Calculated properties

HfZrO4 in Pc, Al on Zr's site next to interstitial H, polar orthorhombic phase, Hf and Zr in alternate (001) planes, charge -1, spin 1/2, about C1 symmetry, nucleus: Zr with 7 O at 2.06 to 2.28 Å, 3.47 Å from the atom with the most spin by PBEsol on HSE06 geometries (remark: hardly checked against measurements for such a metal; this charge is never the stable one; the orbital term is left out, and may be large; the isotropic part lacks core polarization) => axial ⁹¹Zr hyperfine coupling b (A∥ = a + 2b) -3.20 MHz
monoclinic ZrO2 in P21/c, Ga on Zr's site, charge 0, spin 1/2, about C1 symmetry, nucleus: Zr with 7 O at 2.03 to 2.28 Å, 2.28 Å from the atom with the most spin by r2SCAN on HSE06 geometries (remark: a lower, rearranged state exists; the isotropic part lacks core polarization; in a test radical the isotropic part was over 25% off the all-electron value) => axial ⁹¹Zr hyperfine coupling b (A∥ = a + 2b) 0.61 MHz